Computed values

DFT-PBE run on CsMnI3 in P63/mmc, -3.6% biaxial strain in the (0001) plane, other dimensions held finished: net magnetic moment μ = 0.0 μ_B/atom
MACE-MPA-0 (machine-learned potential) run on GaLu3O6 in R3 finished: elastic constant C44 = 70.15 GPa, isotropic Poisson ratio (VRH) = 0.310, speed of sound (longitudinal, polycrystalline) = 5.242 km s⁻¹, transverse elastic wave velocity in the polycrystal = 2.749 km s⁻¹, θ_D^el = 392.8 K
DFT-PBE run on Ba2NbSnO6 in P4/mmm, no. 123 (remark: doubtful) finished: DOS within ~0.2 eV of E_F = 0.121 states/eV per atom
DFT-PBE run on Nb2TiRuO8 in P2/m, no. 10 finished: unit-cell edge length a = 4.746 Å, lattice parameter b = 3.023 Å, c-axis lattice parameter = 9.549 Å, crystallographic density D_x = 5.608 g/cm³, average nearest-neighbor distance = 1.979 Å, β angle of the conventional unit cell = 90.47 degrees
DFT-PBE run on Ga3Al2N2Sb3 in Imm2, no. 44 (remark: doubtful: it includes the strain energy of another functional's geometry) finished: formation enthalpy = -0.1 eV per atom
DFT-HSE06 run on AlBN2 in P3m1, no. 156 finished: computed smallest valence-to-conduction band gap at the same k-point = 6.315 eV
DFT-PBEsol run on Ge2ZrSiO6 in Pmm2, no. 25 finished: computed smallest valence-to-conduction band gap at the same k-point = 2.226 eV
DFT-PBE run on FeCo2Mn2 in I4/mmm, no. 139 finished: crystallographic density D_x = 8.777 g/cm³, average nearest-neighbor distance = 2.418 Å, unit-cell edge length a = 2.460 Å, c-axis lattice parameter = 17.73 Å, average Mn-site bond length (12 nearest neighbors) = 2.471 Å
PET-OMat-S+D3(BJ) (machine-learned potential) run on ordered W0.5Mo0.5S2 in P-6m2, no. 187, -1.5% (0001) biaxial strain finished: total energy per atom referenced to zero strain = 6.860 meV atom⁻¹, avg. in-plane stress (+ = tension) = -4.284 GPa
WC run on NbZrV2Si4 in Pmm2, at 4 GPa finished: computed band gap = 0.0 eV
DFT-r2SCAN run on Pb2HfTaO6 in P4/mmm, no. 123 (remark: doubtful: it includes the strain energy of another functional's geometry) finished: formation enthalpy = -2.5 eV per atom
HSE06@PBE run on GeSb2Se2Te2, ultrathin sheet, ε_yy = +2%, other strain components zero, y in-plane and ⊥ shortest lattice vector finished: computed smallest valence-to-conduction band gap at the same k-point = 0.953 eV
DFT-PBEsol run on CdAl11 in Amm2, no. 38 finished: computed band gap = 0.0 eV
TPSS run on Au2Al5 in I4/mmm, no. 139, under an applied pressure of 8 GPa finished: volume per atom = 15 A^3/atom
DFT-PBE run on Ga4As3 in R-3m, no. 166 (remark: without LO-TO splitting) finished: ω_max(Γ) = 162 cm^-1
SevenNet-0 (machine-learned potential) run on MgZn3O4 in P1, Cm order with 42% unlike pairs finished: volume per atom = 12 A^3/atom